Formula; Space group; Method; Result
orthorhombic Pt3Mg5; Cmmm; PBEsol; frequency of the lowest Γ-point optical mode (negative values denote imaginary frequencies) 55.80 cm⁻¹
BeMg3TeS3; R3m; HSE06; atomic volume 22.6 Å³/atom
tetragonal Cu4ZnS4Te; I-4; MACE-MPA-0 (machine-learned potential); atomic volume 19.8 Å³/atom
trigonal Al2B6N5P3; P3m1; PET-OMat-S (machine-learned potential); bulk modulus B_0 200 GPa